Calculated properties

gaseous Bi(OtBu)3 (name: tris(tert-butoxo)bismuth) was studied in ωB97X-D3(BJ), where its shortest centre–ligand Bi–O bond distance equals 2.030 angstrom, its longest Bi–O distance from the central atom to a ligand equals 2.065 angstrom, its smallest oxygen–bismuth–oxygen angle equals 93 deg and its maximum O-Bi-O angle equals 99 deg.
gaseous Bi(OMe)2⁺ (singlet, cation of: dimethoxobismuth) was studied in ωB97X-D3(BJ), where its shortest centre–ligand Bi–O bond distance equals 1.957 angstrom, its longest Bi–O distance from the central atom to a ligand equals 1.976 angstrom and its θ_O-Bi-O equals 95 deg.